Simulation summary

Calculations on Ir* on Ir(111) in the presence of 9.7 preadsorbed Zn* per nm² (1.03 nm² cell) with rev-vdW-DF2 yield a closest Ir(ads)–Zn(surf) contact of 2.56 Å and a minimum Ir(ads)-Ir(surf) bond distance of 2.65 Å.

Calculations on the reaction Si-O + NH3 → Si-NH2 + H-O of one molecule with one Si-O bond in non-crystalline Al2SiO5 (at one 1.57 Å bond picked for a low transition state, with the attacked Si bonded to 4 O, and the leaving O to 1 Si and 1 Al at an angle of 147° to the bond) with r2SCAN+rVV10 (remark: this method missed its lab check on reaction energies; a learned potential made the glass; other bonds change too; the search is unsure in glasses with a metal; the attacked bond doesn't fully break) yield a ΔE_r with respect to the isolated gas molecule and the empty glass host (exothermic if < 0) of 0.07 eV.

Calculations on the reaction CHCHCHCC* + O* → CCHCHCC* + OH* on Mo(111) with harmonic transition-state theory on r2SCAN+rVV10//rev-vdW-DF2 (remark: the same calculation in rev-vdW-DF2 missed its lab check on barriers) yield a log10 of the forward reaction rate per site in s⁻¹ at unit coverages and 200 °C of 4.5, a log10 of the forward reaction rate per site in s⁻¹ at unit coverages and 300 °C of 6.0, a log10 of the forward reaction rate per site in s⁻¹ at unit coverages and 400 °C of 7.1 and a log10 of the reverse rate constant in s⁻¹ at 300 °C, per site at unit coverages of 11.0.

Calculations on chlorine-modified In2O3(111) (bixbyite, bare starting surface, 5.1 substitutions/nm², each replacing one O with 2 Cl) (1.78 nm² cell) with r2SCAN+rVV10 (remark: a rebuilt layer, which a real surface needn't reach) yield a Q_Bader (mean, before modification) of surface In that ends up bonded to 3 added Cl of 1.91 e, a mean Bader charge of surface In bonded to 3 added Cl, after modification of 1.88 e, a d_bb(In–O), mean over intact back bonds, before modification, surface In bonded to 3 added Cl of 2.184 Å and a final mean length of surviving In–O back bonds at surface In coordinated by 3 added Cl of 2.180 Å.

With scalar-relativistic ωB97M-V, we obtain for an isolated pair of neutral As and Tl atoms (lowest electronic state found, head-on collision, by centre-of-mass energy) (remark: not checked against measurements; lacks spin-orbit coupling, which matters here) a distance of closest approach r_0 at E = 1 eV of 2.033 Å, a distance of closest approach r_0 at E = 3 eV of 1.897 Å, a distance of closest approach r_0 at E = 10 eV of 1.675 Å, a distance of closest approach r_0 at E = 30 eV of 1.441 Å and a distance of closest approach r_0 at E = 100 eV of 1.172 Å.

With optB88-vdW//rev-vdW-DF2, we obtain for the reaction CH2CCCHCHC* + O* → CHCCCHCHC* + OH* on the Rh(211) surface (remark: the same calculation in rev-vdW-DF2 missed its lab check) a transition-state energy relative to the separately adsorbed reactants of 1.25 eV.

With r2SCAN+rVV10//rev-vdW-DF2, we obtain for the CH3NCC(CH2)O* → CH3NC* + CH2CO* reaction on nickel-terminated δ-Ni2Si(100) (axes b < a < c) (remark: the same calculation in rev-vdW-DF2 missed its lab check) an activation barrier relative to the adsorbed reactant of 1.15 eV.

Calculations on CH3CH2O(ads) on Ru(0001) with an initial EtCp coverage of 1.9 per nm² (1.59 nm² cell) with r2SCAN+rVV10//rev-vdW-DF2 (remark: the same calculation in rev-vdW-DF2 missed its lab check on clean surfaces; the clean surface's cell may differ in width) yield a ΔE_ads relative to the clean surface (positive = weaker adsorption) of 0.20 eV.

Calculations on the gas-phase DEA channel TiF4(NH3) + e⁻ → TiF4⁻ + NH3 with PBE0-D3(BJ)//ωB97X-D3(BJ) (remark: not checked against measurements) yield a reaction threshold energy from thermochemistry at 0 K of -0.83 eV.

With ωB97X-D3(BJ), we obtain for gaseous InCl(OH2)⁺ (doublet, cation of: aquachloroindium) a zero-point energy E_ZP of 0.686 eV, a lowest harmonic frequency of 83 1/cm and an ω_max (harmonic) of 3863 1/cm.

Calculations on B on Si's site next to C on O's site in α-quartz SiO2 (space group P3221) (charge 0, spin 1/2, about C1 symmetry, nucleus: O with 2 Si at 1.61 to 1.63 Å, 2.93 Å from the atom with the most spin) with r2SCAN on HSE06 geometries yield a ¹⁷O quadrupole coupling constant of -5.44 MHz and a site spin magnetisation (Voronoi-cell integration) of 0.013 electrons.

Calculations on C at the O position (CO) in rutile stannic oxide (space group P42/mnm) (charge +4) with DFT (r2SCAN) (remark: metastable, as the same atoms form a lower defect; a lower, rearranged state exists) yield a Bader atomic charge at a single O site (distance to defect centre: 1.6 Å) of -1.21 e, a Bader atomic charge at a single O site (distance to defect centre: 2.0 Å) of -1.20 e, a Bader atomic charge at a single Sn site (distance to defect centre: 2.0 Å) of 2.37 e, a Bader atomic charge at a single O site (distance to defect centre: 2.1 Å) of -1.21 e, a Bader atomic charge at a single Sn site (distance to defect centre: 2.5 Å) of 2.50 e and a q_Bader(O) averaged over 3 atoms 2.8 Å from the defect center of -1.26 e.

Calculations on a F interstitial defect (F_i) in silicon carbodiimide nitride (Si2CN4) (space group Aea2) with DFT (r2SCAN) yield a Bader charge on F for defect charge state q = -1 of -0.89 e.

Calculations on polar orthorhombic (Pca21) ZrO2 with Al on 6.25% of the cation sites and compensating vacancies on 1.56% of the O sites (clamped to the polar phase's (001) plane at -1% biaxial strain, in its own lowest orientation, one quasi-random Zr30Al2O63 cell) with r2SCAN+rVV10 (remark: not checked against measurements) yield a shortest axis of the pseudocubic unit cell of 4.993 Å, an intermediate pseudocubic lattice constant of 5.100 Å and a longest cell edge in the pseudocubic setting of 5.204 Å.

With PBEsol ΔSCF on r2SCAN+rVV10 geometries, we obtain for a C atom (in C2H5S; bonded to 3 H and C) of the adsorbed product of the step OH* + EtSH → SEt* + H2O on ZrO2(-111) (monoclinic, hydroxylated, bridging OH at 4.5 nm⁻²) (coverage 0.75 per nm²) (remark: not checked against measurements; the product may have lower forms) a shift in carbon 1s binding energy from that of C bonded to 3 H and C in ethyl mercaptan vapor of -1.72 eV.

With ωB97M-V//ωB97X-D3(BJ), we obtain for the gas-phase dissociation GaMe2(AsH3)⁻ → GaMe2⁻ + AsH3 (remark: not checked against measurements) a reaction energy for dissociation at 0 K of 0.11 eV.